GGA-PBEsol predicts that Ag₂CdSSe₃Si (Cm) has a hole eff. mass (directional harmonic avg.) of 0.660 m₀, a G_VRH of 16.04 GPa, a VRH-averaged elastic modulus E of 44.12 GPa, a polycrystalline Poisson's ratio ν (Hill average) of 0.375 and a longitudinal acoustic velocity (polycrystalline average) of 3.852 km/s.

PET-OMat-S (machine-learned potential) predicts that EuGeSiZn₂ (Cmcm) has a cell volume per atom of 19.4 Å3/atom.

DFT-LDA gives the (110) surface of WAs (I41md) (7.1 Å film) a D(E) averaged from about 0.2 eV below to about 0.2 eV above EF of 0.580 states/eV per atom.

PET-OMAD-S (machine-learned potential) predicts that Mo₄PtTa₅ (P4/mmm) has a ΔHf of -0.27 eV per atom.

r²SCAN+SOC predicts that the (100) surface of YZn2Ga2 (P4/nmm) (4.1 Å film) (remark: doubtful) has a D(E) averaged from about 0.2 eV below to about 0.2 eV above EF of 0.390 states/eV per atom.

LDA+U predicts that a (010) slab of F₄LiMn (P2₁/c) (7.0 Å slab) (remark: doubtful: it includes the strain energy of another functional's geometry) has a γ_surf of 0.64 J/m².

rev-vdW-DF2 gives B2 AlRu (Pm3̄m) a D(E) averaged from about 0.4 eV below to about 0.4 eV above EF of 0.752 states/eV per atom.

GW (G0W0@HSE06) gives YCd2SbO6 (R3) a computed widest gap in the density of states around EF of 3.914 eV and a computed E_LUMO − E_HOMO of 3.914 eV.

r²SCAN+D3(BJ) gives Cl substituting for Se in CdHg2S2Se (Cmc21) (1 in 6) a substitution energy E_sub of -0.20 eV.

HSE06 hybrid DFT predicts that a (100) slab of Ir₃Pt (I4/mmm) (5.8 Å slab) (remark: doubtful: it includes the strain energy of another functional's geometry) has a γ_surf of 2.95 J/m².

GGA-PBEsol predicts that H₆KLiNaRh (F4̄3m) has a low-frequency dielectric constant of 14.8.

MS-PBEl predicts that Rb3Na2AuSb2 (R-3m) has an electron effective mass m* of 0.21 m₀.

HSE06 hybrid DFT gives a (110) slab of AuBi (Fm3̄m) (18.6 Å slab) (remark: doubtful) a vacuum work function of 4.49 eV.

DFT-LDA gives a (110) slab of CHfN₂Zr₂ (I4/mmm) (9.1 Å slab) a vacuum work function of 2.89 eV.

Hartree-Fock gives CaMgV4O10 (Amm2) a total magnetic moment per atom of 0.25 μB per atom.

HSE06 hybrid DFT predicts that Cl₅CsRbTl (Imm2) has an enthalpy of mixing ΔH_mix from the I4mm end members Cs₂TlCl₅ and Rb₂TlCl₅ of 1.852 meV atom⁻¹.